Simulation summary

Compound & Case & Method & Remark & Result \\
\hline
the gas-phase reaction ZnHF → ZnF + H & - & CCSD(T)//PBE0-D3(BJ) & - & DH_298 (bond dissociation enthalpy) 348.2 kJ mol⁻¹ \\
gas-phase reaction RuI4 → RuI3 + I & - & PBE0-D3(BJ) & not checked against measurements & DH_298 (bond dissociation enthalpy) 163.9 kJ mol⁻¹; reaction entropy ΔS$_r$ (298 K, 1 bar) 164 J/(mol K) \\
gas-phase reaction Fe(acnac)3 → Fe(acnac)2 + acnac & acnac: 4-methylamino-3-penten-2-onato & PBE0-D3(BJ) & not checked against measurements; the functionals disagree widely; a ground state's spin is unsure & DH_298 (bond dissociation enthalpy) 145.5 kJ mol⁻¹; reaction entropy ΔS$_r$ (298 K, 1 bar) 281 J/(mol K) \\
gas-phase reaction BH2(NCO) → BH2 + NCO & - & CCSD(T)//PBE0-D3(BJ) & not checked against measurements & DH_298 (bond dissociation enthalpy) 567.4 kJ mol⁻¹ \\
gas-phase reaction CoCp(cod) → CoCp + cod & cod: 1,5-cyclooctadiene & PBE0-D3(BJ) & not checked against measurements & DH_298 (bond dissociation enthalpy) 241.3 kJ mol⁻¹; reaction entropy ΔS$_r$ (298 K, 1 bar) 205 J/(mol K) \\
gas-phase reaction Zr(SiCl3)(NMe2)3 → Zr(NMe2)3 + SiCl3 & - & CCSD(T)//PBE0-D3(BJ) & not checked against measurements & DH_298 (bond dissociation enthalpy) 328.6 kJ mol⁻¹ \\
gas-phase reaction SiI4 → SiI3 + I & - & r2SCAN-D4//PBE0-D3(BJ) & - & DH_298 (bond dissociation enthalpy) 251.2 kJ mol⁻¹ \\
gas-phase reaction RhCp(CO)(thf) → RhCp(CO) + THF & thf: tetrahydrofuran & PBE0-D3(BJ) & not checked against measurements; a ground state's spin is unsure & DH_298 (bond dissociation enthalpy) 88.7 kJ mol⁻¹; reaction entropy ΔS$_r$ (298 K, 1 bar) 167 J/(mol K) \\